DFT results

formula	system	theory	remark	result
low-cristobalite SiO2(101) with 4.9 F per nm²	ligand transfer F* + BCl3 → Cl* + BFCl2, which hands Cl to a top Si atom (originally bonded to 3 O and 1 F), 1.63 nm^2 surface supercell	ωB97M-V//r2SCAN+rVV10	r2SCAN+rVV10 missed its lab check on barriers	activation energy Ea, referenced to the adsorbed state 1.43 eV; TS energy relative to separated reactants 1.08 eV; energy barrier of the back reaction from the adsorbed products 1.52 eV; max_(i<j) (Ej − Ei) along the reaction path, including desorption 1.43 eV
Si(001)-(2×1) with no spectator adsorbates around the reaction site	reaction H* + H* → H2(g) (recombinative desorption) at neighbouring atoms of two dimers in one row (Ge-H and Ge-H), periodic surface cell, 2.36 nm²	RPBE//r2SCAN+rVV10	r2SCAN+rVV10 missed its lab check on barriers; a state with two lone dangling bonds may have a lower, spin-polarized form	reaction barrier 1.45 eV; reverse barrier height with respect to the products in their adsorbed state 0.90 eV